Calculated properties

compound  symmetry  theory  result
monoclinic Li$_{6}$H$_{2}$ClF$_{3}$  #8  GGA-PBEsol  lowest ω$_{opt}$(Γ) (< 0 if imaginary) 94.23 cm^-1; relative permittivity ε$_{r}$ (electronic contribution, averaged over directions) 2.802; orientationally averaged refractive index in the long-wavelength limit 1.674
tetragonal Ta$_{3}$Ir$_{4}$Ag  #123  GGA-PBEsol  cell volume per atom 15.7 Å3/atom